r2SCAN run on La2Rh4InSn3 in P-4m2, neutral In-on-Sn antisite (4-fold site), 30-atom cell, from the pure elements finished: formation energy = 0.33 eV
PBEsol run on monoclinic MgZnGa₄O₈ in C2/m, neutral oxygen vacancy (next to 3 Ga and 1 Mg), 28 atoms per supercell, pure elements as reference finished: formation energy = 5.05 eV
r2SCAN run on trigonal InAl₃As₂Sb₂ in P3m1, tin replacing arsenic (next to 4 Al), 1 of 8 replaced finished: calculated widest gap near the Fermi level = 0.565 eV, calculated gap between filled and empty levels = 0.000 eV
WC run on tetragonal K₂MgGeSe₄ in I4̄2m, (001)-oriented surface, 10.0 Å thick film finished: ionization energy = 4.93 eV
HSE12 run on monoclinic SrPSe₃ in P2₁/c, (110)-oriented surface, 9.2 Å thick film (remark: doubtful: the gap is so narrow that the bands may be crossed or inverted) finished: calculated band gap = 0.05 eV
MACE-MPA-0 (machine-learned potential) run on Cr5Co in Cmmm finished: shear modulus (Hill average) = 100.8 GPa, Young's modulus (Hill average) = 252.6 GPa, Poisson's ratio (Hill average) = 0.253, longitudinal speed of sound in a polycrystal = 6.319 km/s, transverse speed of sound in a polycrystal = 3.633 km/s, elastic Debye temperature = 531.3 K
LDA run on tetragonal RhNiAl₂ in P4/mmm finished: density of states within about 0.4 eV of the Fermi level = 0.461 states/eV per atom
r2SCAN run on hexagonal TiPdGe in P6̄m2, (112̄0)-oriented surface, 8.5 Å thick film finished: work function = 4.39 eV
HSE06 run on tetragonal PdCrO₄ in I4₁md, (110)-oriented surface, 4.5 Å thick film (remark: doubtful: this k-mesh is coarse for a metal) finished: ionization energy = 7.92 eV
PBEsol+D3 run on tetragonal Cs₂MgI₄ in I4/mmm, (100)-oriented surface, 14.5 Å thick film (remark: doubtful: it includes the strain energy of another functional's geometry) finished: surface energy = 0.25 J/m²
optB86b-vdW+SOC run on tetragonal Co₂AgCu in I4/mmm finished: magnetic moment = 0.86 μB per atom
PBEsol run on rhombohedral CsClF₆ in R3̄m, (112̄0)-oriented surface, 8.6 Å thick film finished: surface energy = 0.10 J/m²